Crystal & System & Method & Remark & ΔE$_B$(O 1s, initial state) with respect to the pristine-film O average [eV] & O 1s binding energy shift in the initial-state approximation, relative to the same atom without the defect [eV] \\
\hline
amorphous Ga-Zn oxide (Ga:Zn = 2:1) & O atom (bonded to 2 Ga and 1 Zn; 2.94 Å from the defect) at an O vacancy holding two H (charge +2; as one H on metal and a hydroxyl; the missing O was bonded to 2 Ga and 1 Zn; nearest metals Ga at 1.8 Å, Ga at 1.9 Å, Zn at 3.2 Å, Ga at 3.4 Å and Ga at 3.5 Å) & DFT (r2SCAN) & not checked against measurements; a learned potential made the glass; without the cell's charged background, about 0.2 eV higher per unit of positive charge; with the core hole its sign may differ & 0.20 & 0.23 \\
a-InGaO (In:Ga = 1:2) & O atom (bonded to 1 In and 3 Ga; to 2 In and 2 Ga without the defect; 3.79 Å from the defect) at an O vacancy (charge +2; the missing O was bonded to 2 In and 1 Ga; nearest metals In at 1.6 Å, Ga at 2.6 Å, In at 2.6 Å, Ga at 3.1 Å and Ga at 3.6 Å) & DFT (r2SCAN) & not checked against measurements; a learned potential made the glass; includes a lasting rearrangement of the glass; without the cell's charged background, about 0.2 eV higher per unit of positive charge; with the core hole its sign may differ & -0.51 & -0.09 \\